Simulation summary

O interstitial in amorphous In-Ga-O (In:Ga = 1:1) (at a site where it rests at charge 0 as a peroxide ion, with O bonded to Ga at 1.89 Å, In at 2.21 Å, and O bonded to In at 2.15 Å, Ga at 2.27 Å, In at 2.37 Å) was studied in DD-PBE0 (remark: a learned potential made the glass; not checked against measurements, and a related check on crystals missed; a single hole may be bound too weakly; one site in one model), where its effective correlation energy U equals -0.13 eV. Within HSE, Si on C's site near the interface of nitrided SiO2 on the polar faces of 4H-SiC (0.7 Å into the 4H-SiC from interface 1, the Si face, (0001), of 4H-SiC against nitrided SiO2, at a site bonded to 4 Si) (remark: one site in one model; includes a wider rearrangement of the stack; its rebonding leaves an atom further out short of a bond; not converged with the cell's size; this method missed its lab check) is found to have an effective correlation energy U (charge +3) of -1.05 eV. Within HSE, Si on Hf's site near the interface of monoclinic HfO2(001) on amorphous SiO2 (0.4 Å into the monoclinic HfO2 from interface 2, at a site bonded to 7 O) (remark: one site in one model; includes a wider rearrangement of the stack; not converged with the cell's size; this method missed its lab check) is found to have an effective correlation energy U (charge -1) of -0.35 eV. Within r²SCAN, a near-interfacial H_i defect in a heterostructure of a-Al2O3 on bixbyite In2O3(001) (4.9 Å into the amorphous Al2O3 from interface 2, bonded to 1 O at charge +1, bonded to 2 Al at charge -1) (remark: one site in one model; its depth differs with its charge; the same calculation in HSE06 missed its lab check) is found to have an effective correlation energy U (charge 0) of -2.79 eV. Within HISS, O-vacancy defect near the interface between Al2O3 and Ge(001) (0.6 Å into the amorphous Al2O3 from interface 2, the lower (001) face of Ge against Al2O3, at a site bonded to 1 Al + 2 Ge) (remark: one site in one model; includes a wider rearrangement of the stack; not converged with the cell's size; the same calculation in HSE06 missed its lab check) is found to have an effective correlation energy U (charge -1) of -1.42 eV. Within HSE, O-vacancy defect near the interface between GeO2 and Ge(111) (0.6 Å into the amorphous GeO2 from interface 1, at a site bonded to 2 Ge) (remark: one site in one model; not converged with the cell's size; this method missed its lab check) is found to have an effective correlation energy U (charge +1) of -0.93 eV. Within TASK, interstitial H near the SiO2/Si(001) interface (2.7 Å into the amorphous SiO2 from interface 1, bonded to 1 O at charge +1, bonded to 1 Si at charge -1) (remark: one site in one model; its depth differs with its charge; the same calculation in HSE06 missed its lab check) is found to have an effective correlation energy U (charge 0) of -1.00 eV. N on O's site in amorphous Ga-Zn oxide (Ga:Zn = 5:1) (at an O site originally bonded to Ga at 1.84 Å, Ga at 1.88 Å, Ga at 1.90 Å) was studied in HISS (remark: a learned potential made the glass; not checked against measurements, and a related check on crystals missed; a single hole may be bound too weakly; one site in one model), where its effective correlation energy U equals 0.96 eV. Within HSE, extra H atom at an interstitial site near the amorphous La2O3/amorphous SiO2 interface (5.5 Å into the amorphous La2O3 from interface 1, bonded to 1 La + 1 O at charge +2, bonded to 4 La at charge -1) (remark: one site in one model; includes a wider rearrangement of the stack; the H stays a proton, with its electrons on the stack's own atoms; not converged with the cell's size; its depth differs with its charge; this method missed its lab check) is found to have an effective correlation energy U (charge +1) of 4.22 eV and an effective correlation energy U (charge 0) of -2.32 eV. Within HSE, N-on-O substitutional defect near the amorphous Al2O3/amorphous InGa3Zn2O8 heterointerface (2.5 Å into the amorphous InGa3Zn2O8 from interface 1, at a site bonded to 2 Ga + 2 Zn) (remark: one site in one model; includes a wider rearrangement of the stack; not converged with the cell's size; an unsure charge correction; this method missed its lab check) is found to have an effective correlation energy U (charge +4) of -0.42 eV, an effective correlation energy U (charge +3) of -0.40 eV, an effective correlation energy U (charge +2) of 0.49 eV and an effective correlation energy U (charge +1) of -0.47 eV. Within r²SCAN, V_C near the Al2O3/4H-SiC(0001) interface (1.4 Å into the 4H-SiC from interface 1, the Si face, (0001), of 4H-SiC against Al2O3, at a site bonded to 4 Si) (remark: one site in one model; the same calculation in HSE06 missed its lab check) is found to have an effective correlation energy U (charge -1) of -0.27 eV. Within r²SCAN, O_i near the SiO2/GaN interfaces (polar faces of GaN) (0.2 Å into the GaN from interface 1, the Ga face, (0001), of GaN against SiO2, bonded to 4 Ga at charge +2, bonded to 3 Ga at charge -2) (remark: one site in one model; includes a wider rearrangement of the stack; the defect moves or rebonds away from this site; not converged with the cell's size; its depth differs with its charge; the same calculation in HSE06 missed its lab check) is found to have an effective correlation energy U (charge 0) of 0.55 eV. In on P's site near the interface of pseudomorphic In0.5Ga0.5As on InP(001) (5.2 Å into the InP from interface 1, at a site bonded to 4 In) was studied in HISS (remark: one site in one model; not converged with the cell's size; the same calculation in HSE06 missed its lab check), where its effective correlation energy U (charge +1) equals 0.48 eV. Within HISS, an N vacancy near the interface of Si2N2O on Si(001) (0.2 Å into the Si from interface 1, at a site bonded to 3 Si) (remark: one site in one model; the defect moves or rebonds away from this site; the same calculation in HSE06 missed its lab check) is found to have an effective correlation energy U (charge 0) of 0.26 eV. vacant As site near the boundary between HfO2 and GaAs(110) (0.9 Å into the GaAs from interface 1, the upper (110) face of GaAs against HfO2, at a site bonded to 3 Ga + 1 Hf) was studied in TASK (remark: one site in one model; includes a wider rearrangement of the stack; the defect moves or rebonds away from this site; not converged with the cell's size; the same calculation in HSE06 missed its lab check), where its effective correlation energy U (charge -1) equals 0.51 eV and its effective correlation energy U (charge -2) equals -0.27 eV. Within HISS, a silicon vacancy near the interface between SiO2 and Si0.5Ge0.5(001) strained to the Si lattice (7.9 Å into the Si0.5Ge0.5 from interface 1, at a site bonded to 2 Ge + 2 Si) (remark: one site in one model; the defect moves or rebonds away from this site; the same calculation in HSE06 missed its lab check) is found to have an effective correlation energy U (charge -2) of 0.50 eV.